Simulation summary

A surface Hf atom (bonded to 6 O, and to Cl of the adsorbate; 1.5 Å below the adsorbate-free surface's top heavy atom) beside intact adsorbed SiH3Cl on hydroxylated m-HfO2(-111) with terminal and bridging OH coverages of 2.3 and 2.3 nm⁻² (coverage = 0.76/nm2) was studied in PBEsol ΔSCF on r²SCAN+rVV10 geometries (remark: its lab check passed, but had no case like this; partly dissociated, with a bond stretched by over 18%; its calibration, in a metal, may not carry over; at best metastable, as a reacted form is lower; less sure for a transition metal in a compound), where its EB(Hf 4f7/2) (adsorbate-free surface E_vac = 0, calibrated to one experimental line) equals 21.17 eV.
HfO2 (Pca2₁) doped with Ti at 6.25% of the cation sublattice (ε = 0% (biaxial), (001) film, Hf30Ti2O64 SQS supercell, uniform P reversal along the tetragonal-mediated path) was studied in HSE06 on r²SCAN+rVV10 geometries (remark: not checked against measurements), where its ferroelectric switching barrier equals 65.3 meV per formula unit.
the protonolysis channel of the gas-phase InF3 + CH3C(O)OH reaction leading to In(CH3C(O)O)F2 + HF was studied in r²SCAN-D4//ωB97X-D3(BJ) (remark: the same calculation in ωB97M-V missed its lab check on activation energies; the saddle lies below the separated products), where its enthalpy barrier at 298 K with respect to the free reactants on the singlet potential energy surface equals -104.0 kJ mol⁻¹.
Substitutional vanadium on the Ga site in zinc-blende GaSb (most stable configuration of each charge state) was studied in HSE06 (remark: not checked against measurements), where its acceptor ionization energy (0/−) equals 0.55 eV, its ∂(ε(0/-1) − E_VBM)/∂P equals 13 meV/GPa and its pressure derivative of the (0/-1) level depth below the conduction-band minimum equals 140 meV/GPa.
Zr(Al)–La(Al) in α-Al2O3 (most stable configuration of each charge state) was studied in HSE06 (remark: the supercell may bias an open shell's anisotropy; not checked against measurements), where its formation energy change ΔE_form of the defect in charge state 0 for a -1.5% hydrostatic change in cell volume equals 749 meV, its formation energy change ΔE_form of the defect in charge state 0 for a +1.5% hydrostatic change in cell volume equals -728 meV, its formation energy at -2% (001) biaxial strain relative to the unstrained crystal, q = 0 equals 2076 meV, its formation energy at +2% (001) biaxial strain relative to the unstrained crystal, q = 0 equals -1946 meV, its formation energy at -1% strain under [100] uniaxial stress relative to the unstrained crystal, charge state 0, energetically most favourable orientation equals 353 meV and its formation energy at +1% strain under [100] uniaxial stress relative to the unstrained crystal, charge state 0, energetically most favourable orientation equals -351 meV.
the reaction CF3C(O)2CHC(CF3)O* → hfac* + O* on Ir(100) (hfac: hexafluoroacetylacetonate) was studied in rev-vdW-DF2 (remark: not checked against measurements), where its energy change of the surface reaction, each species adsorbed on its own equals -0.60 eV.
CoCp(CO)2 adsorbed on Si-terminated CoSi2(111) precovered with 6.1 I per nm² (lateral cell area: 1.49 nm²) was studied in rev-vdW-DF2 (remark: the search may have missed a lower arrangement of the layer; a rough estimate, and no saddle; the path's top lies elsewhere), where its barrier to passage of the molecule through the surface layer, measured from the gas phase equals 0.67 eV.
Within r²SCAN ΔSCF on r²SCAN+rVV10 geometries, an O atom (in C9H17N2O3Ti; bonded to O and C; accepting an H bond from O) of the adsorbed product of the step O-Ti(C5H5)(NMe2)2* + O3 → O-Ti(NMe2)2(C5H5O3)* (earlier: TiCp(NMe2)3 binds at O-H and loses NMe2 as HNMe2) on α-cristobalite SiO2(101) with 4.9 single silanols per nm² (coverage 0.61 per nm²) (remark: its lab check passed, but had no case like this; the product may have lower forms) is found to have an initial-state term of ΔEB(O 1s) relative to the substrate line of 2.27 eV.
An O atom (bonded to 2 Ga and 1 Zn; 3.67 Å from the defect) at an O vacancy (charge +2; the missing O was bonded to 2 Ga and 1 Zn; nearest metals Zn at 2.2 Å, Ga at 2.9 Å, Ga at 3.4 Å, Ga at 3.4 Å and Zn at 3.4 Å) in gallium zinc oxide (amorphous, 2 Ga per 1 Zn) was studied in LAK on r²SCAN geometries (remark: such values missed their lab check; a learned potential made the glass; includes a lasting rearrangement of the glass), where its ¹⁷O NMR quadrupolar coupling parameter C_Q equals 4.87 MHz.
An In atom (bonded to 4 O at 2.04 to 2.08 Å) in indium zinc oxide (amorphous, 1 In per 3 Zn) (quenched structure 5, no defects) was studied in HSE06 on r²SCAN geometries (remark: such values missed their lab check, which had only other elements; a learned potential made the glass), where its ¹¹⁵In quadrupole coupling C_Q (eQV_zz/h) equals -214 MHz.
Within HSE06, O(N)–Ga(Al) in wurtzite AlN (charge 0, spin 1/2, about Cs symmetry, nucleus: N with 4 Al at 1.89 to 1.90 Å, 3.6 Å from the atom with the most spin, mean of 2 alike) (remark: this charge is never the stable one) is found to have a smallest-magnitude principal value of the ¹⁴N hyperfine tensor of 6.11 MHz, a nitrogen-14 hyperfine interaction tensor eigenvalue with the middle absolute value of 6.17 MHz, a ¹⁴N hyperfine A-tensor eigenvalue with the largest absolute value of 7.54 MHz and a core polarisation term of the ¹⁴N isotropic HFCC of -0.22 MHz.
interstitial fluorine in amorphous gallium zinc oxide (Ga:Zn = 1:1) (site where it relaxes to a fluoride ion in the -1 charge state, F coordinated to Ga (1.85 Å) and Zn (2.06 Å), Fermi level at the CBM, relative to ½F2) was studied in DD-PBE0 (remark: a learned potential made the glass; not checked against measurements; one site in one model), where its formation energy in charge state -1 equals -4.11 eV.
Zn(In)–Zn(In) in bixbyite In2O3 (charge -1, spin 1/2, on the In site with 6 O at a mean 2.18 Å and the In site with 6 O at a mean 2.19 Å, about C1 symmetry, nucleus: In with 6 O at 2.14 to 2.25 Å, 2.25 Å from the atom with the most spin) was studied in PBEsol on HSE06 geometries (remark: this charge is never the stable one), where its ¹¹⁵In nuclear quadrupole coupling constant equals -69.4 MHz and its spin-up minus spin-down electron count in the atom's Voronoi cell equals -0.006 electrons.
H(i)–V(Ga) in 3C-GaP (defect charge 0, total spin 1, approximate point group C3v) was studied in PBEsol on HSE06 geometries (remark: such values missed their lab check; not corrected for spin contamination), where its spin-spin dipolar zero-field splitting parameter D equals 603 MHz and its magnitude of the zero-field splitting parameter E (spin-spin contribution only) equals 0.00 MHz.
Within harmonic transition-state theory on RPBE//rev-vdW-DF2, the reaction Al(CH3)(Cp)* → Al(CH3)* + (Cp)* on Al/Ru-terminated RuAl(110) is found to have a log10 of the reverse rate coefficient in s⁻¹ per surface site at 300 °C, for unit coverages of the reacting species of 7.2.
Within binary-encounter-Bethe (BEB) theory on G0W0 levels//ωB97X-D3(BJ), gaseous SiMe3(OtBu) (name: (tert-butoxy)trimethylsilane) (remark: not checked against measurements) is found to have a total electron ionization cross section at 10 eV of 0.0109 Å², a total electron ionization cross section at 12 eV of 0.542 Å², a total electron ionization cross section at 15 eV of 2.81 Å², a total electron ionization cross section at 20 eV of 8.94 Å², a total electron ionization cross section at 30 eV of 17.7 Å² and a total electron ionization cross section at 50 eV of 24.8 Å².
Within rev-vdW-DF2, (CH3)3CNH2 adsorbed on Ru(0001) precovered with 1.9 chd per nm² (1.59 nm² cell, chd: 1,3-cyclohexadiene) (remark: this method missed its lab check on clean surfaces; the clean surface's cell may differ in width) is found to have an adsorption energy penalty vs. the clean surface (positive = weaker binding) of 0.32 eV.
Within HSE06, V(O)–W(Hf) in ordered Hf0.5Zr0.5O2 [Pc, monoclinic] (polar orthorhombic phase, Hf and Zr in alternate (001) planes, charge +3, spin 1/2, on the O site with 2 Hf and 2 Zr at a mean 2.19 Å, about C1 symmetry, nucleus: O with 1 W at 1.81 Å, 1 Hf at 2.38 Å and 1 Zr at 2.40 Å, 1.81 Å from the atom with the most spin) (remark: the sign means little, as η is near 1) is found to have a nuclear quadrupole coupling constant of ¹⁷O of -0.97 MHz and an EFG asymmetry parameter η of 1.
Within ωB97M-V/C-PCM//B3LYP-D4, the aqueous cleavage of the Sc-O bond of ScCl2(H2O)-OSc(OH)2(H2O) (a cluster model of Sc2O3) by HF2⁻ (3 further explicit waters, etchant at 1 mol/L, a path on which the metal first binds the new group) (remark: this method missed its lab check; the metal has fewer neighbors than in many solids, so may react far more easily than its film; the metal may hold too few waters; ωB97M-V's barriers on metals are below measured ones; forms with a further bridge, which can be much lower, were left out) is found to have a maximum Gibbs energy rise from the reactants or any minimum to a later transition state at 25 °C of 66.8 kJ mol⁻¹ and a common logarithm of the transition-state theory (TST) rate per bond per second in 1 molar etchant at 25 °C of 1.1.
V_Si near the interface of HfO2-capped SiO2 on Si(110) (4.4 Å into the silicon beneath its SiO2-covered top (110) surface (interface 1), position bonded to 4 Si) was studied in HSE06 (remark: one site in one model), where its spin-only total magnetic moment of the supercell, charge state 0 equals 0.00 μB and its shortest Si-Si distance across the vacancy in charge state 0 equals 2.76 Å.
The band of the O-H stretch of hydrogen-bonded OH bonded to Ga and In (one mode per cell) at the reacting site before the step O-H* + MoO2Cl2 → O-MoO2Cl* + HCl on amorphous InGaZnO4 with 6.9 OH per nm² (1.2 nm² cell) was studied in r²SCAN+rVV10 (remark: such values missed their lab check in r2SCAN+rVV10; one small patch, and a learned potential made the glass; rough for a hydrogen-bonded group), where its Morse-estimated fundamental ν01 equals 3111 cm^-1.
Within r2SCAN, polar orthorhombic (Pca21) ZrO2 with La on 6.25% of the cation sites and Mo on 3.12% of the cation sites (stress-free, one quasi-random Zr29La2MoO64 cell, uniform polarization reversal through the tetragonal structure) (remark: not checked against measurements) is found to have a ferroelectric switching barrier of 19.6 meV per formula unit, an energy offset of the reversed-polarization state from the starting state, without dopant migration of -10.4 meV per formula unit and a Ps along c (ΔP/2) of 45.2 μC/cm2.
Within r2SCAN, vacancy-mediated migration of Bi in Ta2N [P-31m, trigonal] (substituting for Ta, as a complex with a vacant Ta site) (remark: not checked against measurements; activation energies built on it missed their lab check) is found to have an Em in the (001) plane of 4.56 eV, an upper-bound activation energy for migration in three dimensions of 5.25 eV and a maximum saddle-point energy of the dopant-moving jumps, with the lowest dopant–vacancy pair as zero of 4.35 eV.
Within r2SCAN, H(i)–V(Sc) in bixbyite Sc2O3 (charge 0, C1 symmetry, local vibrational mode: the 4th highest of 4, a bend or wag of H across its bond to O) (remark: may lie within the host's longitudinal optical band) is found to have a kinetic energy distribution (KED) fraction for the H atom in the defect of 0.59, a fraction of the mode's kinetic energy on one O atom 0.98 Å from the defect H atom of 0.07, a squared amplitude of the normalized mass-weighted eigenvector on an O atom close to the defect of 0.04 and a vibration angle of the defect's H atom from a ⟨100⟩ direction of 24 degrees.
Within harmonic transition-state theory on rev-vdW-DF2, the surface reaction Si2H6_ads + I_ads → SiH3SiH2_ads + HI_ads on Si-terminated Mo5Si3(110) (remark: this method missed its lab check on barriers; the path's real top is probably higher; only an estimate, as no saddle converged; a reactant or product has no intact minimum) is found to have a log10 of the reverse rate coefficient in s⁻¹ per surface site at 300 °C, for unit coverages of the reacting species of 12.8.
Within LC-ωPBE-D3(BJ)/SMD//B3LYP-D4, the aqueous-phase oxidation of Ge(OH)F2-SiH3 (a cluster representing SiGe) at the Ge-Si bond by the HO2⁻ ion (reactants plus 3 explicit H2O, etchant conc. 1 M, multistep oxidative route) (remark: this method missed its lab check; no saddle was found, so a constrained structure stands in for it) is found to have a Gibbs energy of the second transition state relative to the separated reactants (Si-O forms, Ge-Si breaks and Ge-O breaks, 25 °C) of 11.5 kJ/mol.
Hf randomly substituted for Si in NiSi [Pnma, orthorhombic] (defect-to-lattice-site ratio 12.0:100, corresponding to 24% of the silicon positions) was studied in r²SCAN on PBEsol geometries (remark: the lattice partly rebuilt itself on relaxing; a cell changed shape, which a film might not allow; not fully relaxed), where its DOS at EF equals 0.38 states/(eV atom).
Pt randomly substituted for W in W [Im-3m, cubic] (c = 12.0/100 per lattice site) was studied in r²SCAN on PBEsol geometries, where its approximate relative contribution of tungsten to the PDOS at EF equals 85 % and its approximate relative contribution of platinum to the PDOS at EF equals 15 %.
Within HSE06, an N vacancy with added O near the interface of Si3N4 on the polar faces of Al0.25Ga0.75N (1.4 Å into the amorphous Si3N4 from interface 2, the N face, (000-1), of Al0.25Ga0.75N against Si3N4) (remark: one site in one model; this method missed its lab check) is found to have an Et − Ev (+1/-1), Al0.25Ga0.75N of 3.21 eV.
Within r2SCAN, silicon substituted for carbon near the interface of SiO2 with the (11-20) face of 4H-SiC (distance to interface 1: 2.0 Å, within 4H-SiC, site coordination: 4 Si) (remark: one site in one model; one charge is only metastable; includes a wider rearrangement of the stack; the same calculation in HSE06 missed its lab check) is found to have a (0/-1) charge transition level above the VBM of 4H-SiC of 2.72 eV and a (-1/-2) charge transition level above the VBM of 4H-SiC of 3.04 eV.
a 6-layer stack of BN in Ab Bc Ab Bc Ca Ab stacking (sites lettered from the bottom, anions in capitals) was studied in rev-vdW-DF2 with spin-orbit coupling (remark: not checked against measurements), where its layer 6 contribution to the VBM (layers counted from the bottom) equals 0.00 %, its vacuum-aligned CBM at M (top-side vacuum reference) equals -1.599 eV, its layer 1 character of the conduction-band minimum (bottom layer = 1) equals 0.00 %, its layer 2 character of the conduction-band minimum (bottom layer = 1) equals 1 %, its layer 3 character of the conduction-band minimum (bottom layer = 1) equals 6 % and its layer 4 character of the conduction-band minimum (bottom layer = 1) equals 20 %.
Within PBEsol on rescaled r²SCAN geometries, a freestanding nanowire (growth direction [110], diameter 1.46 nm) of Al2Pt [Fm-3m, cubic] (Al27Pt14 per period, 41 atoms in total) (remark: not checked against measurements) is found to have an energy ΔE above the bulk crystal at T = 0 K with Pt metal as the reservoir for atoms in excess of stoichiometry of 0.431 eV atom⁻¹ and a surface energy per nominal area at 0 K (excess atoms referenced to Pt metal) of 1.48 J m⁻².